Computed values

Calculations on Sr4WN4Cl2 (P21/m) with r²SCAN yield a DOS effective mass m$_d$* of the conduction band of 0.55 m_0, a conduction-band effective DOS at 300 K of 1e+19 per cm³, an energy separation to the next conduction band of 0.58 eV, a hole effective mass of 2.3 m_0, a hole DOS effective mass of 4.2 m_0 and an effective DOS N$_v$ (T = 300 K) of 2.1e+20 per cm³.

Calculations on monoclinic Gd$_3$Fe$_4$CmO$_{12}$ (Pm, #6) with r2SCAN+U yield a DOS effective mass m$_d$* of the conduction band of 4.8 m_0, a conduction-band effective DOS at 300 K of 2.6e+20 per cm³, a spacing of the two lowest conduction bands in the spin channel of the CBM of 0.01 eV, an E$_{CBM}$(opposite spin) − E$_{CBM}$ of 0.01 eV, a hole effective mass of 6.3 m_0 and a hole DOS effective mass of 5.0 m_0.

Calculations on trigonal KNaPuF$_6$ (potassium sodium plutonium fluoride) (P-31c, #163) with r²SCAN yield a DOS effective mass m$_d$* of the conduction band of 25 m_0, a conduction-band effective DOS at 300 K of 3.2e+21 per cm³, a spacing of the two lowest conduction bands in the spin channel of the CBM of 0.00 eV, an E$_{CBM}$(opposite spin) − E$_{CBM}$ of 0.96 eV, a hole DOS effective mass of 23 m_0 and an effective DOS N$_v$ (T = 300 K) of 2.7e+21 per cm³.

Calculations on orthorhombic KAg$_2$Hg$_2$F$_7$ (potassium silver mercury fluoride) (Imm2, #44) with r²SCAN yield a DOS effective mass m$_d$* of the conduction band of 0.52 m_0, a conduction-band effective DOS at 300 K of 9.4e+18 per cm³, an energy separation to the next conduction band of 1.68 eV, a hole effective mass of 27 m_0, a hole DOS effective mass of 30 m_0 and an effective DOS N$_v$ (T = 300 K) of 4.2e+21 per cm³.

With r²SCAN, we obtain for triclinic CsSbO(OH)$_4$ (P-1, #2) a DOS effective mass m$_d$* of the conduction band of 0.50 m_0, a conduction-band effective DOS at 300 K of 8.8e+18 per cm³, an energy separation to the next conduction band of 2.13 eV, a hole effective mass of 23 m_0, a hole DOS effective mass of 16 m_0 and an effective DOS N$_v$ (T = 300 K) of 1.6e+21 per cm³.

Calculations on orthorhombic Sr$_2$ZnP$_2$ (strontium zinc phosphide) (Cmc2$_1$, #36) with r2SCAN+rVV10 yield a DOS effective mass m$_d$* of the conduction band of 0.57 m_0, a conduction-band effective DOS at 300 K of 1.1e+19 per cm³, an energy separation to the next conduction band of 0.52 eV, a hole effective mass of 0.48 m_0, a hole DOS effective mass of 0.61 m_0 and an effective DOS N$_v$ (T = 300 K) of 1.2e+19 per cm³.

With r2SCAN+U+rVV10, we obtain for monoclinic MnB$_2$I$_8$ (C2/m, #12) a DOS effective mass m$_d$* of the conduction band of 1.9 m_0, a conduction-band effective DOS at 300 K of 6.7e+19 per cm³, a spacing of the two lowest conduction bands in the spin channel of the CBM of 0.14 eV, a hole effective mass of 1.2 m_0, a hole DOS effective mass of 1.6 m_0 and an effective DOS N$_v$ (T = 300 K) of 5e+19 per cm³.

Calculations on triclinic AgPSe$_4$ (P-1, #2) with r2SCAN+rVV10 yield a DOS effective mass m$_d$* of the conduction band of 2.2 m_0, a conduction-band effective DOS at 300 K of 8.5e+19 per cm³, an energy separation to the next conduction band of 0.09 eV, a hole effective mass of 2.0 m_0, a hole DOS effective mass of 3.7 m_0 and an effective DOS N$_v$ (T = 300 K) of 1.8e+20 per cm³.

Calculations on monoclinic KTlFeCl$_5$ (potassium thallium iron chloride) (C2/c, #15) with r2SCAN+U+rVV10 yield a DOS effective mass m$_d$* of the conduction band of 27 m_0, a conduction-band effective DOS at 300 K of 3.4e+21 per cm³, a spacing of the two lowest conduction bands in the spin channel of the CBM of 0.01 eV, a hole effective mass of 4.3 m_0, an in-plane m$_h$* of 3.4 m_0 and a hole DOS effective mass of 7.0 m_0.

With r²SCAN, we obtain for monoclinic Gd$_2$W$_4$O$_{15}$ (gadolinium tungsten oxide) (P2$_1$/c, #14) a DOS effective mass m$_d$* of the conduction band of 5.5 m_0, a conduction-band effective DOS at 300 K of 3.2e+20 per cm³, a spacing of the two lowest conduction bands in the spin channel of the CBM of 0.00 eV, a hole effective mass of 12 m_0, a hole DOS effective mass of 12 m_0 and an effective DOS N$_v$ (T = 300 K) of 1e+21 per cm³.

With r2SCAN+rVV10, we obtain for monoclinic Cs$_2$PbThS$_4$ (cesium lead thorium sulfide) (P2/m, #10) a DOS effective mass m$_d$* of the conduction band of 0.87 m_0, a conduction-band effective DOS at 300 K of 2e+19 per cm³, an energy separation to the next conduction band of 0.67 eV, a hole effective mass of 0.71 m_0, a hole DOS effective mass of 1.1 m_0 and an effective DOS N$_v$ (T = 300 K) of 2.7e+19 per cm³.

With r²SCAN, we obtain for monoclinic KNb(PO$_4$)$_2$ (C2/c, #15) a DOS effective mass m$_d$* of the conduction band of 2.6 m_0, a conduction-band effective DOS at 300 K of 1.1e+20 per cm³, an energy separation to the next conduction band of 0.03 eV, a hole effective mass of 17 m_0, a hole DOS effective mass of 17 m_0 and an effective DOS N$_v$ (T = 300 K) of 1.8e+21 per cm³.

Calculations on monoclinic LiAsO$_3$ (C2/c, #15) with r²SCAN yield a DOS effective mass m$_d$* of the conduction band of 0.56 m_0, a conduction-band effective DOS at 300 K of 1.1e+19 per cm³, an energy separation to the next conduction band of 1.02 eV, a hole effective mass of 7.0 m_0, a hole DOS effective mass of 8.9 m_0 and an effective DOS N$_v$ (T = 300 K) of 6.7e+20 per cm³.

With r²SCAN, we obtain for orthorhombic Ag$_2$S (silver sulfide) (Cmcm, #63) a DOS effective mass m$_d$* of the conduction band of 0.52 m_0, a conduction-band effective DOS at 300 K of 9.3e+18 per cm³, an energy separation to the next conduction band of 0.13 eV, a hole effective mass of 0.62 m_0, a hole DOS effective mass of 3.2 m_0 and an effective DOS N$_v$ (T = 300 K) of 1.4e+20 per cm³. In the lab, Ag2S (β) shows a hole mass of 0.23 m_e.

Calculations on SnV3Br8 (R-3m) with r2SCAN+U+rVV10 yield a DOS effective mass m$_d$* of the conduction band of 9.4 m_0, a conduction-band effective DOS at 300 K of 7.2e+20 per cm³, a spacing of the two lowest conduction bands in the spin channel of the CBM of 0.00 eV, a hole DOS effective mass of 15 m_0, an effective DOS N$_v$ (T = 300 K) of 1.4e+21 per cm³ and a valence-band separation E$_{v1}$ − E$_{v2}$ within the VBM spin channel of 0.41 eV.

With r²SCAN, we obtain for orthorhombic FrAgF$_4$ (francium silver fluoride) (Immm, #71) a DOS effective mass m$_d$* of the conduction band of 11 m_0, a conduction-band effective DOS at 300 K of 9.3e+20 per cm³, an energy separation to the next conduction band of 0.14 eV, a hole effective mass of 3.7 m_0, a hole DOS effective mass of 6.1 m_0 and an effective DOS N$_v$ (T = 300 K) of 3.8e+20 per cm³.

With r2SCAN+rVV10, we obtain for tetragonal CsK$_2$TaTe$_4$ (cesium potassium tantalum telluride) (I-42m, #121) a DOS effective mass m$_d$* of the conduction band of 0.85 m_0, a conduction-band effective DOS at 300 K of 2e+19 per cm³, an energy separation to the next conduction band of 0.03 eV, a hole effective mass of 0.86 m_0, a hole DOS effective mass of 0.78 m_0 and an effective DOS N$_v$ (T = 300 K) of 1.7e+19 per cm³.

With r2SCAN+U, we obtain for triclinic NiP$_3$O$_9$ (P-1, #2) a DOS effective mass m$_d$* of the conduction band of 24 m_0, a conduction-band effective DOS at 300 K of 2.9e+21 per cm³, a spacing of the two lowest conduction bands in the spin channel of the CBM of 0.02 eV, a hole effective mass of 21 m_0, a hole DOS effective mass of 9.7 m_0 and an effective DOS N$_v$ (T = 300 K) of 7.6e+20 per cm³.

Calculations on rhombohedral CaGeF$_6$ (R-3, #148) with r²SCAN yield a DOS effective mass m$_d$* of the conduction band of 0.68 m_0, a conduction-band effective DOS at 300 K of 1.4e+19 per cm³, an energy separation to the next conduction band of 2.94 eV, a hole effective mass of 39 m_0, a hole DOS effective mass of 44 m_0 and an effective DOS N$_v$ (T = 300 K) of 7.4e+21 per cm³.

Calculations on rhombohedral UHSeS (R3m, #160) with r2SCAN+rVV10 yield a DOS effective mass m$_d$* of the conduction band of 14 m_0, a conduction-band effective DOS at 300 K of 1.2e+21 per cm³, a spacing of the two lowest conduction bands in the spin channel of the CBM of 0.17 eV, an E$_{CBM}$(opposite spin) − E$_{CBM}$ of 0.68 eV, a hole effective mass of 5.2 m_0 and a hole DOS effective mass of 5.3 m_0.

With r2SCAN+rVV10, we obtain for tetragonal AgBeCl$_4$ (silver beryllium chloride) (I-4, #82) a DOS effective mass m$_d$* of the conduction band of 5.2 m_0, a conduction-band effective DOS at 300 K of 3e+20 per cm³, a spacing of the two lowest conduction bands in the spin channel of the CBM of 4.27 eV, a hole effective mass of 7.1 m_0, a hole DOS effective mass of 7.4 m_0 and an effective DOS N$_v$ (T = 300 K) of 5.1e+20 per cm³.

Calculations on tetragonal SrAg$_2$O$_4$ (strontium silver oxide) (I4$_1$/a, #88) with r²SCAN yield a DOS effective mass m$_d$* of the conduction band of 4.3 m_0, a conduction-band effective DOS at 300 K of 2.2e+20 per cm³, an energy separation to the next conduction band of 0.57 eV, a hole effective mass of 4.6 m_0, a hole DOS effective mass of 15 m_0 and an effective DOS N$_v$ (T = 300 K) of 1.5e+21 per cm³.

Calculations on tetragonal Cs$_3$WF$_8$ (cesium tungsten fluoride) (I-42m, #121) with r2SCAN+U yield a DOS effective mass m$_d$* of the conduction band of 2.0 m_0, a conduction-band effective DOS at 300 K of 7.3e+19 per cm³, a spacing of the two lowest conduction bands in the spin channel of the CBM of 0.78 eV, an E$_{CBM}$(opposite spin) − E$_{CBM}$ of 0.20 eV, a hole effective mass of 32 m_0 and a hole DOS effective mass of 16 m_0.

Calculations on monoclinic Na$_3$Dy$_2$HoS$_6$ (sodium dysprosium holmium sulfide) (C2/m, #12) with r²SCAN yield a DOS effective mass m$_d$* of the conduction band of 1.4 m_0, a conduction-band effective DOS at 300 K of 4.1e+19 per cm³, an energy separation to the next conduction band of 0.42 eV, a hole effective mass of 1.0 m_0, a hole DOS effective mass of 2.0 m_0 and an effective DOS N$_v$ (T = 300 K) of 7e+19 per cm³.

With r2SCAN+rVV10, we obtain for tetragonal BaSrHfS$_4$ (barium strontium hafnium sulfide) (I4mm, #107) a DOS effective mass m$_d$* of the conduction band of 0.90 m_0, a conduction-band effective DOS at 300 K of 2.2e+19 per cm³, an energy separation to the next conduction band of 0.99 eV, a hole effective mass of 0.92 m_0, a hole DOS effective mass of 2.0 m_0 and an effective DOS N$_v$ (T = 300 K) of 7.1e+19 per cm³.

With r2SCAN+U+rVV10, we obtain for monoclinic CaMnInBr$_5$ (calcium manganese indium bromide) (C2/c, #15) a DOS effective mass m$_d$* of the conduction band of 2.7 m_0, a conduction-band effective DOS at 300 K of 1.1e+20 per cm³, a spacing of the two lowest conduction bands in the spin channel of the CBM of 0.18 eV, a hole effective mass of 1.8 m_0, a hole DOS effective mass of 2.1 m_0 and an effective DOS N$_v$ (T = 300 K) of 7.5e+19 per cm³.

With r²SCAN, we obtain for monoclinic GdSb$_3$O$_9$ (P2$_1$/m, #11) a DOS effective mass m$_d$* of the conduction band of 0.41 m_0, a conduction-band effective DOS at 300 K of 6.6e+18 per cm³, a spacing of the two lowest conduction bands in the spin channel of the CBM of 1.53 eV, a hole effective mass of 17 m_0, a hole DOS effective mass of 24 m_0 and an effective DOS N$_v$ (T = 300 K) of 2.9e+21 per cm³.

With r²SCAN, we obtain for rhombohedral LiNpSe$_2$ (lithium neptunium selenide) (R-3m, #166) a DOS effective mass m$_d$* of the conduction band of 0.61 m_0, a conduction-band effective DOS at 300 K of 1.2e+19 per cm³, a spacing of the two lowest conduction bands in the spin channel of the CBM of 0.65 eV, an E$_{CBM}$(opposite spin) − E$_{CBM}$ of 0.61 eV, a hole effective mass of 0.94 m_0 and a hole DOS effective mass of 1.1 m_0.

With r2SCAN+rVV10, we obtain for monoclinic Rb$_2$SrCdBr$_6$ (rubidium strontium cadmium bromide) (P2$_1$/c, #14) a DOS effective mass m$_d$* of the conduction band of 0.45 m_0, a conduction-band effective DOS at 300 K of 7.6e+18 per cm³, an energy separation to the next conduction band of 0.26 eV, a hole effective mass of 8.4 m_0, a hole DOS effective mass of 12 m_0 and an effective DOS N$_v$ (T = 300 K) of 1.1e+21 per cm³.

With r2SCAN+rVV10, we obtain for rhombohedral K$_3$LiCe$_3$S$_8$ (potassium lithium cerium sulfide) (R-3m, #166) a DOS effective mass m$_d$* of the conduction band of 32 m_0, a conduction-band effective DOS at 300 K of 4.6e+21 per cm³, an energy separation to the next conduction band of 0.00 eV, a hole effective mass of 2.4 m_0, a hole DOS effective mass of 4.9 m_0 and an effective DOS N$_v$ (T = 300 K) of 2.7e+20 per cm³.

With r2SCAN+rVV10, we obtain for monoclinic CsRb$_3$Cu$_2$P$_2$ (cesium rubidium copper phosphide) (Pm, #6) a DOS effective mass m$_d$* of the conduction band of 0.51 m_0, a conduction-band effective DOS at 300 K of 9.1e+18 per cm³, an energy separation to the next conduction band of 0.47 eV, a hole effective mass of 2.1 m_0, a hole DOS effective mass of 1.9 m_0 and an effective DOS N$_v$ (T = 300 K) of 6.5e+19 per cm³.

Calculations on monoclinic Na$_2$Nb$_3$Cl$_9$ (sodium niobium chloride) (C2/m, #12) with r²SCAN yield a DOS effective mass m$_d$* of the conduction band of 7.7 m_0, a conduction-band effective DOS at 300 K of 5.3e+20 per cm³, an energy separation to the next conduction band of 0.00 eV, a hole effective mass of 6.3 m_0, a hole DOS effective mass of 6.3 m_0 and an effective DOS N$_v$ (T = 300 K) of 4e+20 per cm³.